Computed values

r2SCAN-D4/SMD//B3LYP-D4 with no outer waters run on aqueous conversion of [Hf(C7H4O3)(H2O)6]²⁺ (square antiprismatic, singlet, ligand bound by 1 carboxyl O and 1 phenolic O) to [Hf(C7H5O3)(OH)(H2O)4]²⁺ (pentagonal bipyramidal, singlet, ligand bound by 1 carboxyl O and 1 phenolic O, protonated at carboxyl O), balanced by liquid water; ligand, in any protonation state: salicylate (remark: not checked against measurements) finished: standard Gibbs energy change at 25 °C = -9.9 kJ/mol
r2SCAN-D4/SMD//B3LYP-D4 with no outer waters run on aqueous conversion of [TaO(C7H4O3)(OH)2(H2O)]⁻ (distorted octahedral, singlet, ligand bound by 1 carboxyl O and 1 phenolic O) to [Ta(C7H4O3)(OH)4]⁻ (octahedral, singlet, ligand bound by 1 carboxyl O and 1 phenolic O), balanced by liquid water; ligand, in any protonation state: salicylate (remark: not checked against measurements) finished: standard Gibbs energy change at 25 °C = -2.6 kJ/mol
ωB97M-V/SMD//B3LYP-D4 with no outer waters run on the aqueous conversion of [Sr(SO4)(OH)(H2O)5]⁻ (capped trigonal prismatic, singlet, ligand bound by 1 sulfuryl O) to [Sr(SO4)(OH)(H2O)3]⁻ (trigonal prismatic, singlet, ligand bound by 2 sulfuryl O), balanced by liquid water; ligand, in any protonation state: sulfate (remark: not checked against measurements) finished: standard Gibbs energy change at 25 °C = 6.9 kJ/mol
ωB97M-V/SMD//B3LYP-D4 with 12 explicit outer waters and a learned potential's vibrations run on aqueous conversion of [Sn(NO3)(OH)(H2O)] (seesaw, singlet, ligand bound by 2 O) to [Sn(NO3)(OH)(H2O)3] (square pyramidal, singlet, ligand bound by 1 O), balanced by liquid water; ligand, in any protonation state: nitrate (remark: not checked against measurements; unsure by about 10 kJ/mol; a species may have a lower form) finished: standard Gibbs energy change at 25 °C = 14.0 kJ/mol
PBE0-D3(BJ)/SMD//B3LYP-D4 with no outer waters run on aqueous conversion of [Ba(C2H4O7P2)(H2O)4]²⁻ (distorted capped trigonal prismatic, singlet, ligand bound by 3 phosphoryl O, protonated at alcohol O) to [Ba(C2H5O7P2)(OH)(H2O)5]²⁻ (dodecahedral, singlet, ligand bound by 2 phosphoryl O, protonated at alcohol O and phosphoryl O), balanced by liquid water; ligand, in any protonation state: 1-hydroxyethane-1,1-diphosphonate (remark: not checked against measurements) finished: standard Gibbs energy change at 25 °C = 15.0 kJ/mol
LC-ωPBE-D3(BJ)/SMD//B3LYP-D4 with no outer waters run on the aqueous conversion of [Mo(C4H3O6)(OH)(H2O)2] (octahedral, triplet, ligand bound by 1 alcohol O and 2 carboxyl O, protonated at alcohol O) to [Mo(C4H4O6)(OH)2(H2O)] (octahedral, triplet, ligand bound by 1 alcohol OH and 2 carboxyl O, protonated at alcohol O and coordinated alcohol O), balanced by liquid water; ligand, in any protonation state: L-tartrate (remark: not checked against measurements) finished: standard Gibbs energy change at 25 °C = 7.2 kJ/mol
LC-ωPBE-D3(BJ)/SMD//B3LYP-D4 with no outer waters run on aqueous conversion of [Cu(C4H4O4)(H2O)]⁻ (distorted T-shaped, singlet, ligand bound by 2 carboxyl O) to [Cu(C4H4O4)(H2O)2]⁻ (T-shaped, singlet, ligand bound by 1 carboxyl O), balanced by liquid water; ligand, in any protonation state: succinate (remark: not checked against measurements) finished: standard Gibbs energy change at 25 °C = 20.4 kJ/mol
PBE0-D3(BJ)/SMD//B3LYP-D4 with no outer waters run on aqueous conversion of [Ca(C2H3O2)(OH)(H2O)4] (distorted capped octahedral, singlet, ligand bound by 2 carboxyl O) to [Ca(C2H3O2)(OH)(H2O)3] (octahedral, singlet, ligand bound by 2 carboxyl O), balanced by liquid water; ligand, in any protonation state: acetate (remark: not checked against measurements) finished: standard Gibbs energy change at 25 °C = -2.2 kJ/mol
PBE0-D3(BJ)/SMD//B3LYP-D4 with no outer waters run on aqueous conversion of [Mn(C2H5NO2)(OH)(H2O)4]²⁺ (octahedral, quintet, ligand bound by 1 carboxyl O, protonated at amine N) to [Mn(C2H5NO2)(OH)(H2O)3]²⁺ (octahedral, quintet, ligand bound by 2 carboxyl O, protonated at amine N), balanced by liquid water; ligand, in any protonation state: glycinate (remark: not checked against measurements) finished: standard Gibbs energy change at 25 °C = 19.7 kJ/mol
r2SCAN-D4/SMD//B3LYP-D4 with no outer waters run on aqueous conversion of [Ag(C3H3O4)(H2O)2] (distorted T-shaped, singlet, ligand bound by 1 carboxyl O, protonated at carboxyl O) to [Ag(C3H3O4)(H2O)] (linear, singlet, ligand bound by 1 carboxyl O, protonated at carboxyl O), balanced by liquid water; ligand, in any protonation state: malonate (remark: not checked against measurements) finished: standard Gibbs energy change at 25 °C = -0.9 kJ/mol
r2SCAN-D4/SMD//B3LYP-D4 with no outer waters run on the aqueous conversion of [Cu(NH3)2(H2O)4]³⁺ (octahedral, triplet) to [Cu(NH3)2(H2O)4]³⁺ (octahedral, singlet) (remark: not checked against measurements) finished: standard Gibbs energy change at 25 °C = 21.6 kJ/mol
LC-ωPBE-D3(BJ)/SMD//B3LYP-D4 with no outer waters run on the aqueous conversion of [NbO(C3H2O4)(C3H3O4)(H2O)2] (distorted pentagonal bipyramidal, singlet, ligand bound by 4 carboxyl O, protonated at carboxyl O) to [NbO(C3H2O4)(C3H3O4)(H2O)] (octahedral, singlet, ligand bound by 4 carboxyl O, protonated at carboxyl O), balanced by liquid water; ligand, in any protonation state: malonate (remark: not checked against measurements) finished: standard Gibbs energy change at 25 °C = 0.4 kJ/mol